Simulation summary

According to r²SCAN, ZnCuMg4 [No. 97] (remark: doubtful) has a density of states within about 0.2 eV of the Fermi level of 0.286 states/eV per atom.
At the GGA-PBEsol level, Ta2Zr3 [Fmmm] (on the lattice of Ta2Nb3) shows a density of states within about 0.2 eV of the Fermi level of 1.365 states/eV per atom.
According to r²SCAN, AgAu5 [No. 189] ([0001], [11-20] shear strain component = +0.75%) has a density of states within about 0.2 eV of the Fermi level of 0.268 states/eV per atom, an energy relative to the unstrained cell of 0.068 meV/atom and a shear stress of 0.153 GPa.
According to HSE06, PtCu [No. 123] has a density of states within about 0.2 eV of the Fermi level of 0.429 states/eV per atom and a mean Fermi velocity of 7.431 10⁵ m/s.
At the vdW-DF3-opt2 level, Heusler SnPd2Hf (at the lattice parameters of TiPd2Sn) shows a density of states within about 0.2 eV of the Fermi level of 0.383 states/eV per atom and a mean Fermi velocity of 5.617 10⁵ m/s.
According to r2SCAN+SOC, BaAs3 [C2/m] (+0.8% biaxial strain in the (001) plane) has a density of states within about 0.2 eV of the Fermi level of 0.048 states/eV per atom.
According to WC, InPdPtSc [No. 216] (biaxially strained by -3.6% in the (111) plane, cell otherwise fixed) has a density of states within about 0.2 eV of the Fermi level of 0.456 states/eV per atom and a mean Fermi velocity of 6.652 10⁵ m/s.
According to GGA-PBEsol, CoCN2 [No. 194] has a density of states within about 0.2 eV of the Fermi level of 0.358 states/eV per atom.
According to WC, Fe2CuAl3 [P4/mmm] (+0.75% uniaxial strain along [110]) has a density of states within about 0.2 eV of the Fermi level of 0.815 states/eV per atom, a spin polarisation near the Fermi level of -15.20 % and a largest spin moment on one atom of 0.098 μB.
According to LDA, PbSn2Si [No. 156] (at the lattice parameters of Sn2GeSi) has a density of states within about 0.2 eV of the Fermi level of 0.172 states/eV per atom.
According to HSE06, IrY2Si [No. 38] has a density of states within about 0.2 eV of the Fermi level of 0.486 states/eV per atom and a mean Fermi velocity of 3.843 10⁵ m/s.
At the SCAN level, Ru3Sc3Ge2Si [No. 189] shows a density of states within about 0.2 eV of the Fermi level of 0.246 states/eV per atom.
According to OFR2, Sc2HfO2 [Immm] (on the lattice of Sc2HfN2) has a density of states within about 0.2 eV of the Fermi level of 0.693 states/eV per atom.
At the LDA+SOC level, YCaSbS [No. 160] shows a density of states within about 0.2 eV of the Fermi level of 0.114 states/eV per atom.
According to AM05, AlNiSc2 [No. 123] has a density of states within about 0.2 eV of the Fermi level of 0.607 states/eV per atom and a mean Fermi velocity of 3.192 10⁵ m/s.
At the vdW-DF3-opt2 level, Ti4C2PSe [No. 187] shows a density of states within about 0.2 eV of the Fermi level of 0.414 states/eV per atom.